Computed values

| Formula | System | Method | Remark | E_B(Ga 2p) − ⟨E_B(Ga 2p, defect-free film)⟩ [eV] |
|---|---|---|---|---|
| amorphous indium-gallium oxide (1:5 In:Ga) | Ga atom (with a share of the trapped electrons; neighbours O at 1.92, 1.95 and 1.96 Å; H at 2.03 Å; nearest metal Ga at 2.38 Å; 1.36 Å from the defect) at an O vacancy holding one H (charge -1; as H on metal; the missing O was bonded to 3 Ga; nearest metals Ga at 1.4 Å, Ga at 1.9 Å, Ga at 2.0 Å, Ga at 3.2 Å and Ga at 3.5 Å) | HSE06 ΔSCF on r²SCAN geometries | not checked against measurements; a learned potential made the glass; metals trap two of the electrons, and in HSE06 such forms are almost never as stable as charge +1; without the cell's charged background, about 0.2 eV higher per unit of positive charge | -0.30 |
| non-crystalline Ga₂O₃ | Ga atom (with a share of the trapped electrons; neighbours O at 1.81, 1.85, 1.87 and 1.94 Å; nearest metal Ga at 2.77 Å; 3.61 Å from the defect) at an O vacancy (charge 0; the missing O was bonded to 3 Ga; nearest metals Ga at 2.1 Å, Ga at 2.1 Å, Ga at 2.3 Å, Ga at 3.0 Å and Ga at 3.2 Å) | HSE06 ΔSCF on r²SCAN geometries | not checked against measurements; a learned potential made the glass | -0.64 |